DFT results

amorphous In-Zn-O with In:Zn = 5:1, O atom (neighbours In at 2.11 Å (which has 5 O), In at 2.12 Å (5 O), In at 2.23 Å (6 O), In at 2.27 Å (6 O); 3.8 Å from the defect) at an O vacancy (charge +2; the missing O was bonded to 3 In; nearest metals In at 1.9 Å, In at 2.1 Å, In at 3.0 Å, In at 3.6 Å and In at 3.7 Å), 1 eV broadening, energy scale calibrated to ZnO's measured peak by r²SCAN with a full core hole (remark: such values missed their lab check; a learned potential made the glass; includes a lasting rearrangement of the glass) → O K-edge onset energy (σ = 0.25 Mb) 531.36 eV, O K-edge XAS intensity-weighted average energy (IWAE, 528–548 eV) 538.45 eV, O K-edge XAS peak position (1st of 3 peaks) 532.9 eV, energy of the 2nd of 3 maxima in the oxygen K-edge X-ray absorption spectrum 538.7 eV, O K-edge absorption peak energy (3rd of 3 peaks) 542.9 eV
a-In–Ga–Zn–O with cation ratio In:Ga:Zn = 1:3:6, Zn atom (bonded to 4 O; 2.00 Å from the defect) at an O vacancy (charge +2; the missing O was bonded to 1 In and 3 Zn; nearest metals Zn at 2.0 Å, Zn at 2.0 Å, In at 2.4 Å, Zn at 2.5 Å and Zn at 2.9 Å) by LAK on r²SCAN geometries (remark: such values missed their lab check; a learned potential made the glass) → ⁶⁷Zn C_Q -20.4 MHz
the gas-phase abstraction SiH(CH3)3 + CH3 → Si(CH3)3 + CH4 by ωB97X-D3(BJ) → entropy change from separated reactants to the transition state on the doublet potential energy surface at 298 K and 1 bar -118.8 J/(mol K), ΔZPE‡ (doublet, relative to separated reactants) 0.3 kJ/mol
a-In–Ga–Zn–O with cation ratio In:Ga:Zn = 2:1:2, O atom (bonded to 1 In, 1 Ga and 2 Zn; 3.07 Å from the defect) at interstitial H (charge -1; as a hydroxyl; nearest metals Zn at 2.5 Å, In at 2.7 Å, In at 2.8 Å, In at 3.0 Å and Zn at 3.1 Å) by LAK on r²SCAN geometries (remark: such values missed their lab check; a learned potential made the glass; metals trap two of the electrons, and in HSE06 such forms are almost never as stable as charge +1; includes a lasting rearrangement of the glass) → C_Q(¹⁷O) 2.46 MHz
3C-SiC, carbon-site vacancy paired with silicon-site aluminum, 3C polytype, charge 0, spin 1/2, about Cs symmetry, nucleus: Si with 4 C at 1.88 to 1.90 Å, 3.04 Å from the atom with the most spin by DD-PBE0 on HSE06 geometries → Voronoi atomic spin population ρ 0.014 electrons
PH3* → PH2* + H* on Al/Cu-terminated θ-CuAl2(101) by harmonic transition-state theory on RPBE//rev-vdW-DF2 → log10 of the rate constant of the forward reaction in s⁻¹ at 200 °C 5.2, log10 of the rate constant of the forward reaction in s⁻¹ at 300 °C 6.5, log10 of the rate constant of the forward reaction in s⁻¹ at 400 °C 7.4, log10 of the reverse rate coefficient in s⁻¹ per surface site at 300 °C, for unit coverages of the reacting species 3.3, log10 γ at 300 °C, γ = reaction probability per gas-surface collision -7.9
clean Ir(111) surface, Ti atom (in Cl3Ti; bonded to 3 Cl, and to 3 Ir of the surface) of the adsorbed product of the step TiCl4 → TiCl3* + Cl*, coverage 0.98 per nm² by RPBE ΔSCF on r²SCAN+rVV10 geometries (remark: not checked against measurements; the product may have lower forms; less sure for a transition metal in a compound) → work-function-corrected Ti 2p3/2 binding energy shift vs. Ti with 4 bonded Cl neighbours in TiCl4 vapour (Φ of the adsorbate-free surface added) -4.16 eV
AlSb in F-43m, substitutional Cu on the Al site at the Sb-core 30° Shockley partial, Burgers vector 1/6⟨112⟩, line along ⟨110⟩, glide plane (111), core structure: glide set, with its core atoms paired along the line, one defect per 17.5 Å of line by r2SCAN → d_NN(Cu) at the dislocation core, q = -2 2.57 angstrom, q_Löwdin(Cu) at the dislocation core, defect charge q = -2 0.65 e, distance of the lowest-energy site from the dislocation core centre, charge state -2 2.1 angstrom, percentage excess in Voronoi volume, in the pristine core, at its preferred site in charge state -2 7.0 %